Crystal & Symmetry & System & Method & Remark & Result \\
\hline
Y$_{5}$SnTe$_{4}$ & I4/m, tetragonal & neutral Y vacancy defect (VY) (next to 1 Sn and 5 Te), 30-atom cell & LDA & - & density of states within about 0.4 eV of the Fermi energy 0.390 states/eV per atom \\
Ba2Ta5O9 & P4/mmm & S substituting for O (site 1 of 4), 1 in 18 & r²SCAN & - & density of states within about 0.4 eV of the Fermi energy 0.179 states/eV per atom \\
Sr$_{3}$Pd & Cmcm, orthorhombic & - & optB88-vdW & - & density of states within about 0.4 eV of the Fermi energy 0.664 states/eV per atom \\
LaPd$_{9}$In$_{2}$ & P4/mmm, tetragonal & Mg incorporated on the In sublattice (MgIn), 1 in 4 & r²SCAN & - & density of states within about 0.4 eV of the Fermi energy 0.631 states/eV per atom \\
HfCo$_{2}$NiSi$_{5}$ & P3m1, trigonal & - & r²SCAN & - & density of states within about 0.4 eV of the Fermi energy 0.352 states/eV per atom \\
Sr$_{4}$Zn & Pm$\bar{3}$m, cubic & Al incorporated on the Zn sublattice (AlZn), 1 in 8 & PBEsol & - & density of states within about 0.4 eV of the Fermi energy 1.330 states/eV per atom \\
MnIr$_{3}$ & I4/mmm, tetragonal & - & r²SCAN & - & density of states within about 0.4 eV of the Fermi energy 0.810 states/eV per atom; largest on-site spin moment 3.582 μ_B \\
MgAgF4 & P21/c & neutral Mg vacancy, 24-atom cell & r2SCAN+SOC & doubtful: the average over energy may be far from the value at the Fermi level itself, and can even change the other way & density of states within about 0.4 eV of the Fermi energy 0.331 states/eV per atom \\
Bi$_{2}$CuO$_{4}$ & I4/mmm, tetragonal & Au incorporated on the Cu sublattice (AuCu), 1 in 5 & BEEF-vdW & - & density of states within about 0.4 eV of the Fermi energy 0.212 states/eV per atom \\
Co$_{2}$PtCu$_{4}$ & P1, triclinic & - & r²SCAN & - & density of states within about 0.4 eV of the Fermi energy 0.545 states/eV per atom; spin polarization around the Fermi energy -48.10 %; largest on-site spin moment 1.948 μ_B \\
Ta$_{2}$AlC MAX phase & - & Ag incorporated on the Ta sublattice (AgTa), 1 in 16 & vdW-DF3-opt1 & - & density of states within about 0.4 eV of the Fermi energy 0.335 states/eV per atom \\
Si8CGe7 & Cm & - & r²SCAN & - & density of states within about 0.4 eV of the Fermi energy 0.053 states/eV per atom \\